Computed values

When a substitutional Zr impurity at the Ca site in SnAuYCa (F4̄3m) (25% Zr doping) is calculated with rev-vdW-DF2, the electronic density of states near the Fermi level (within about 0.4 eV) is 0.601 states/eV per atom. We ran PBEsol on YBiO4 (I41/amd) and found that its ΔH_f is -1.93 eV per atom. We ran r2SCAN on V substituting for Ta (site 4 of 5) in Ta7Mo (Pmmm) (1 in 28) and found that its electronic density of states near the Fermi level (within about 0.4 eV) is 1.121 states/eV per atom. We ran PBEsol on neutral Ga on the In site (site 2 of 2) in ordered In₀.₃₇₅Ga₀.₆₂₅As (Fmm2) (32-atom simulation cell) and found that its theoretical highest occupied to lowest unoccupied eigenvalue gap is 0.000 eV. We ran r2SCAN on an Al₂Ga₂PSb₃(010) slab (Cm) (8.4 Å thick) and found that its valence band maximum below the vacuum level is 5.09 eV. We ran LDA on a neutral As vacancy (site 4 of 5) in InAl7PAs7 (Cm) (32-atom cell, from the pure elements) (remark: doubtful: it includes the strain energy of another functional's geometry) and found that its defect formation enthalpy ΔH_f is 4.06 eV. When BiNi₂SbP₂ (P2₁) is calculated with PBEsol, the ΔH_f is -0.23 eV per atom. When a RhMo(110) slab (P4/mmm) (7.7 Å thick) is calculated with r2SCAN, the WF is 4.51 eV. When a neutral Pd monovacancy (site 5 of 5) in Pd₁₄CrV (P4/mmm) (32-atom simulation cell) is calculated with HSE06 (remark: doubtful), the cell spin magnetic moment is 6.869 μB. When the (110) surface of NbAu4 (I4/m) (13.5 Å film) is calculated with r2SCAN, the average nearest-neighbor distance is 2.807 Å, the distance between the top and bottom atomic planes of the slab is 12.42 Å and the shortest interatomic distance is 2.761 Å. We ran r2SCAN on Cl substituting for S (next to 1 Sb) in Rb2Ba3Cu2Sb2S10 (P-1) (1 in 20) and found that its cell spin magnetic moment is 1 μB and its maximum local spin moment is 0.254 μB. We ran mTASK on a substitutional Hf impurity at the Pb site in rock-salt lead telluride (1 out of 16) (remark: doubtful) and found that its cell spin magnetic moment is 2 μB. We ran MACE-MPA-0 (machine-learned potential) on ZrVO4F (C2/m) and found that its volume is 14.2 Å³ per atom. We ran SOGGA on P substituting for Se (site 2 of 3) in La3MnGaSe7 (P63) (1 in 28) (remark: not the ground state; doubtful: it includes the strain energy of another functional's geometry) and found that its ΔE_sub is 1.96 eV. When a substitutional W impurity at the Ag site in chalcopyrite silver aluminium sulfide (1 out of 8) is calculated with optB86b-vdW, the cell spin magnetic moment is 4.925 μB and the maximum local spin moment is 2.832 μB. We ran HSE06 on β-TaNO (P2₁/c) and found that its theoretical largest eigenvalue gap in the neighborhood of the Fermi level is 3.170 eV and its theoretical highest occupied to lowest unoccupied eigenvalue gap is 3.170 eV. Measurements on it find a band gap of 2.5 eV. When a Rh₂MgCa₂(100) slab (P4/mbm) (10.4 Å thick) is calculated with r2SCAN, the average nearest-neighbor distance is 2.710 Å, the distance between the top and bottom atomic planes of the slab is 9.578 Å and the shortest interatomic distance is 2.521 Å. When a Cd₂MgSSe₂(100) slab (Cmc2₁) (12.6 Å thick) is calculated with r2SCAN, the surface energy σ is 0.36 J/m^2. We ran PBEsol on ScNa₂SbSe₂S₂ (P2/m) and found that its longitudinal wave velocity of the polycrystalline aggregate is 4.589 km/s, its speed of sound (shear waves, polycrystal) is 2.678 km/s and its Debye characteristic temperature from elastic data is 313.1 K. When Cd₆S₅Se (P1) is calculated with RS-DDH, the theoretical largest eigenvalue gap in the neighborhood of the Fermi level is 2.243 eV and the theoretical highest occupied to lowest unoccupied eigenvalue gap is 2.243 eV. When Fe₂Sb₃ (R3̄c) is calculated with PBEsol, the C13 is 93.79 GPa, the C33 is 164.9 GPa, the C44 is 98.03 GPa, the maximum local spin moment is 0.517 μB, the Poisson's ratio (Voigt–Reuss–Hill average) is 0.334 and the longitudinal wave velocity of the polycrystalline aggregate is 4.578 km/s. We ran SevenNet-l3i5 (machine-learned potential) on Al₃Ir₂Mn (P4/mmm) (remark: without LO-TO splitting) and found that its highest Γ-point phonon frequency is 393 cm⁻¹. We ran r2SCAN+D3(BJ)-ATM on a neutral Y-on-Pt antisite (5-fold site) in Y2TiPt3Al4 (P-4m2) (30-atom cell, from the pure elements) and found that its defect formation enthalpy ΔH_f is 4.83 eV. We ran PBEsol on neutral Ge on the Pd site in Ga₃PdCa₃Ge₂ (P31m) (54-atom simulation cell) and found that its electronic density of states near the Fermi level (within about 0.4 eV) is 0.267 states/eV per atom. We ran PET-OMat-S (machine-learned potential) on a substitutional Br impurity at the Se site (site 2 of 3) in Sn₃HfS₅Se₃ (Cm) (1 out of 6) and found that its ΔE_sub is -0.60 eV. When a substitutional Au impurity at the Ag site (5-fold site) in Ag₆GeSO₈ (I4₁/amd) (1 out of 12) is calculated with HSE06 (remark: doubtful), the theoretical largest eigenvalue gap in the neighborhood of the Fermi level is 1.169 eV. When ordered Zr₀.₆₂₅Ti₀.₃₇₅Se (Cm) is calculated with r2SCAN (remark: doubtful: the cell and its end members may not have kept one structure), the ΔH_mix relative to TiSe (Pnma) and ZrSe (Pnma) is 9.281 meV per atom. When NaSe2 (I-42d) is calculated with r2SCAN, the theoretical largest eigenvalue gap in the neighborhood of the Fermi level is 1.510 eV and the theoretical highest occupied to lowest unoccupied eigenvalue gap is 1.510 eV. When V12MnAl3 (Pmmm) is calculated with HSE06, the electronic density of states near the Fermi level (within about 0.4 eV) is 0.817 states/eV per atom. When a neutral P monovacancy in ordered MoAs₀.₅P₀.₅ (P6̄m2) (36-atom simulation cell) is calculated with PBEsol, the electronic density of states near the Fermi level (within about 0.4 eV) is 0.544 states/eV per atom. We ran PBEsol on neutral C at an interstitial site in InAuPt₆ (P4/mmm) (32-atom simulation cell) and found that its electronic density of states near the Fermi level (within about 0.4 eV) is 0.795 states/eV per atom. When the (001) surface of YFeF6 (Fm-3m) (12.3 Å film) is calculated with PBEsol, the magnetization M is 0.62 μB per atom.